r2SCAN+rVV10 gives substitutional oxygen on the arsenic site in Al2SbAs (No. 115) (alloy with ordered site occupancies) a shortest O–Al bond length, q = -1 of 1.84 Å and an O off-site displacement, q = -1 of 0.91 Å.
r2SCAN ΔSCF predicts that the aluminum–hydrogen complex (Al_Zn–H_i) in zinc-blende ZnSe (No. 216) (charge 0, atom: Se with 1 Al at 2.44 Å and 3 Zn at 2.46 to 2.48 Å, 2.4 Å from the defect) (remark: such values missed their lab check, which had only other elements) has a Se 3d core-level shift relative to the perfect crystal of 0.08 eV, an initial-state Se 3d binding-energy shift with respect to the pristine crystal of 0.05 eV and a final-state contribution to the Se 3d core-level shift relative to the perfect crystal of 0.03 eV.
HISS predicts that substitutional N on an O site with added H near the amorphous SiO2/amorphous InGaZnO4 interface (a-InGaZnO4 side of interface 1, d = 6.5 Å) (remark: one site in one model; a metastable level in HSE06; the same calculation in HSE06 missed its lab check) has a defect level (+1/0) above EV of a-InGaZnO4 of 1.54 eV.
rev-vdW-DF2 predicts that solid Al(acac)3 (molecular crystal, space group P21/c, 12 formula units per primitive cell) (remark: this method missed its lab check on differences between like compounds; this functional's sublimation energies depend on the pseudopotentials) has an electronic energy change on sublimation (no vibrational terms) of 141.2 kJ/mol, a Δ_subH at 298 K (approximated by static Δ_subE − 2RT) of 136.2 kJ/mol, an energy required to separate the crystal into isolated molecules frozen at their crystal geometry of 150.3 kJ/mol and a molecular relaxation energy (gas-phase minimum minus isolated molecule at its crystal geometry) of -9.1 kJ/mol.
r2SCAN+rVV10 gives CoCp2 adsorbed on AlN(0001), with NH2 on three in four of the top Al atoms and NH3 on the rest (coverage 1.00 per nm², intact) (remark: the slab has an unscreened polarization field) a Q_Bader(adsorbate), net of -0.02 e, a VL shift upon adsorption of 0.26 eV and an adsorbate spin magnetic moment from Hirshfeld partitioning (absolute value) of 1.00 μB.
HSE gives substitutional Zn on an Hf site near the amorphous HfO2/amorphous InGa3Zn2O8 interface (at a depth of 0.9 Å in amorphous HfO2 from interface 2, 6-fold coordinated by O) (remark: one site in one model) a net magnetic moment (spin only) in charge state +1 of 1 μB, a d(Zn–O), shortest bond of the Zn atom, q = +1 of 1.897 Å, a q_IAO(Zn), charge state +1 of 1.52 e and a maximum Hirshfeld spin moment on a single atom (O), charge state +1 of 0.48 μB.
optB88-vdW//rev-vdW-DF2 gives the dissociation of cyclo[C(CH3)(SiH)CHCHCHCH]* into cyclo[C(CH3)(Si)CHCHCHCH]* and H* on Sc/Si-terminated ScSi(010) (c < a < b setting) (remark: the same calculation in rev-vdW-DF2 missed its lab check) an activation energy from the adsorbed reactant of 0.46 eV.
r2SCAN ΔSCF on r2SCAN+rVV10 geometries gives a Cl atom (bonded to Ta, and to Hf of the surface; Cl-Ta 2.40 Å, Cl-surface Hf 2.85 Å) of intact adsorbed TaCl5 on pristine (001) facet of m-HfO2 (surface concentration Γ = 0.95 nm⁻²) (remark: its lab check passed, but had no case like this; the surface is metastable, as it has a lower form; at best metastable, as a reacted form is lower) an EB(Cl 2p3/2) (adsorbate-free surface E_vac = 0, calibrated to one experimental line) of 204.80 eV.
r2SCAN ΔSCF on r2SCAN+rVV10 geometries predicts that a Cl atom (bonded to Ta; Cl-Ta 2.26 Å; one of 2 alike) of intact adsorbed TaCl5 on amorphous Al2O3 with 7.2 F per nm² (coverage 0.90 per nm²) (remark: not checked against measurements; one small patch, and a learned potential made the glass; the surface is metastable, as it has a lower form; a bond of the surface opens) has an EB(Cl 2p3/2) minus mean EB of the 5 Cl bonded to Ta in gaseous TaCl5 of -0.35 eV, an initial-state Cl 2p3/2 core-level shift vs. Cl bonded to Ta in gas-phase TaCl5, averaged over 5 such atoms of 0.37 eV and a final-state relaxation contribution to the Cl 2p3/2 core-level binding-energy shift vs. gaseous TaCl5 (Cl bonded to Ta, mean over 5 such atoms) of -0.72 eV.
RPBE//rev-vdW-DF2 gives the reaction MoO(acac)2(OH)* → MoO2(acac)2* + H* on Mo(321) (acac: acetylacetonate) (remark: this method puts whole depositions too far uphill) a reaction energy for separately adsorbed reactants and products of -0.48 eV.
GGA-PBEsol predicts that Nd-doped polar orthorhombic ZrO2 (Pca2₁) with Nd on 6.25% of cation sites and charge-compensating vacancies on 1.56% of O sites ((111) epitaxial film, biaxial strain of 0%, alloy modelled by one Zr30Nd2O63 SQS, spatially uniform switching where the spacer layers turn polar and the polar layers turn into spacers) (remark: not checked against measurements) has a ferroelectric switching barrier of 32.2 meV per formula unit, an end-point energy difference of the switching path (final minus initial) at fixed dopant arrangement of 21.0 meV per formula unit and a Ps along c (ΔP/2) of 46.8 μC/cm2.
rev-vdW-DF2 predicts that atomic Ir adsorbed on Al/Ir-terminated IrAl(110) precovered with 6.8 Al(CH3) per nm² (1.02 nm² cell) (remark: this method missed its lab check on clean surfaces; the layer rearranges into a higher form than its reference, and a lower one may exist) has a formation energy, Ir(s) reference of -0.43 eV and a change in adsorption energy relative to the clean surface (positive = weaker binding) of -2.13 eV.